First-principles data

formula, symmetry, theory, result
NaIn2CrCl6, P21/c, r2SCAN+U+rVV10, separation of the two highest valence bands in the VBM spin channel 0.00 eV
Li4ZnMnO6, C2, r2SCAN+U, separation of the two highest valence bands in the VBM spin channel 0.00 eV
cubic CaCu3Pt4O12, Im-3, r2SCAN, separation of the two highest valence bands in the VBM spin channel 0.00 eV
Ba2AgPuO6, I4/m, r2SCAN, separation of the two highest valence bands in the VBM spin channel 0.00 eV
rhombohedral CuMgTi(PO4)3, R3c, r2SCAN, separation of the two highest valence bands in the VBM spin channel 0.04 eV
monoclinic Rb2NiPd2O6, C2/m, r2SCAN+U, separation of the two highest valence bands in the VBM spin channel 0.00 eV
monoclinic SrAgP2O7, P21/c, r2SCAN, separation of the two highest valence bands in the VBM spin channel 0.03 eV
Rb2ScNpTe4, P2/m, r2SCAN+rVV10, separation of the two highest valence bands in the VBM spin channel 0.21 eV
Ca2VF8, C2/m, r2SCAN+U, separation of the two highest valence bands in the VBM spin channel 1.48 eV; absolute energy difference between the majority- and minority-spin VBMs 1.51 eV
monoclinic MnPtPaO6, C2/c, r2SCAN, separation of the two highest valence bands in the VBM spin channel 0.44 eV
monoclinic Cu2CoB2O6, P21/c, r2SCAN+U, separation of the two highest valence bands in the VBM spin channel 0.00 eV
monoclinic BaCo(PO4)2, C2/m, r2SCAN+U, separation of the two highest valence bands in the VBM spin channel 0.03 eV
trigonal AcPdRuO6, P-31c, r2SCAN, separation of the two highest valence bands in the VBM spin channel 0.08 eV
monoclinic NaTl2US4, P2/m, r2SCAN+rVV10, separation of the two highest valence bands in the VBM spin channel 0.13 eV
orthorhombic lithium manganese silicate, Pnma, r2SCAN+U, separation of the two highest valence bands in the VBM spin channel 0.00 eV
monoclinic BaCa2CoF8, P2/m, r2SCAN+U, separation of the two highest valence bands in the VBM spin channel 0.08 eV